Calculated properties

RPBE ΔSCF on r²SCAN+rVV10 geometries run on bare C54-TiSi2(001), surface Ti atom (bonded to 8 Si, and to I of the adsorbate; 0.1 Å above the adsorbate-free surface's top heavy atom; one of 2 alike) beside intact adsorbed HfI4, coverage 0.64 per nm² (remark: its lab check passed, but had no case like this; the thin slab distorts; the surface is metastable, as it has a lower form) finished: core-level Ti 2p3/2 binding-energy shift (relative to the substrate's own line) = 0.56 eV
r²SCAN ΔSCF on r²SCAN+rVV10 geometries run on TiN(111) covered by 2/3 ML O + 1/3 ML OH, both on the N sites that continue the bulk lattice, surface Ti atom (bonded to 2 O and 3 N, and to N of the adsorbate; 1.0 Å below the adsorbate-free surface's top heavy atom; one of 2 alike) beside adsorbed atomic N, surface coverage 1.08 nm⁻² (remark: its lab check passed, but had no case like this; an idealized termination; a bond of the surface opens) finished: core-level Ti 2p3/2 binding-energy shift (relative to the substrate's own line) = 0.65 eV, initial-state part of the Ti 2p3/2 shift (relative to the substrate's own line) = 0.57 eV, final-state (screening) part of the Ti 2p3/2 shift (relative to the substrate's own line) = 0.08 eV